Computed values

At the r2SCAN+D3(BJ) level, a nanosheet of monoclinic ordered Sb2Se1.5Te1.5 (No. 8) (1L) shows a ΔH_f of -0.16 eV atom⁻¹.
According to TM, Hf3S2SeTe3 (Cm) (remark: doubtful: it includes the strain energy of another functional's geometry) has a ΔH_f of -1.20 eV atom⁻¹.
According to r2SCAN+SOC, the (10-10) surface plane of hexagonal Ca1 Ir1 Sn1 (No. 189) (18.6 Å thin film) has a work function of 2.95 eV.
According to MVS, a neutral Ir-on-Fe antisite (next to 4 Fe and 4 Ir) in tetragonal Fe3 Ir1 (No. 123) (32-atom simulation cell) has an electronic density of states near the Fermi level (within about 0.4 eV) of 0.428 states/eV per atom, a spin polarization around the Fermi energy of -39.20 %, a net magnetic moment of the simulation cell (spin only) of 75.95 Bohr magnetons and a maximum local spin moment of 3.062 Bohr magnetons.
According to DFT-r2SCAN, a neutral Ba-site vacancy (next to 2 Ag and 10 Zn) in orthorhombic Ag1 Ba2 Zn3 (No. 69) (24-atom simulation cell) has an electronic density of states near the Fermi level (within about 0.4 eV) of 0.669 states/eV per atom.
At the optB88-vdW level, Pd3AgSe6 (R3) (remark: doubtful) shows an electronic density of states near the Fermi level (within about 0.4 eV) of 0.475 states/eV per atom.
According to DFT-r2SCAN, tetragonal Ag1 Au1 In1 (No. 129) has a unit cell dimension a of 3.640 Å, a c-axis length of 8.750 Å, a crystal density of 12.02 g/cm^3, an average nearest-neighbor distance of 2.904 Å and a shortest interatomic distance of 2.899 Å.
According to MN15-L, rhombohedral Ca2 P1 Rh3 (No. 166) has an electronic density of states near the Fermi level (within about 0.4 eV) of 0.437 states/eV per atom.
At the DFT-PBEsol level, a Si atom occupying an Al lattice site in rhombohedral Al1 V3 Zr2 (No. 166) (1 in every 4 substituted) shows an electronic density of states near the Fermi level (within about 0.4 eV) of 1.466 states/eV per atom.
According to revTPSS, a neutral Pt-site vacancy in monoclinic Ge2 La1 Pt1 (No. 11) (32-atom supercell, elemental reference states) (remark: doubtful: it includes the strain energy of another functional's geometry) has a formation energy of 2.35 eV.
According to MACE-MPA-0 (machine-learned potential), orthorhombic Fe3 Mn1 Ni3 Pt1 (No. 44) has a mean atomic volume of 12.2 A^3/atom.
At the BEEF-vdW level, the (100) surface of TiTaMn (I4mm) (10.6 Å film) shows a net magnetization of 0.31 Bohr magnetons per atom.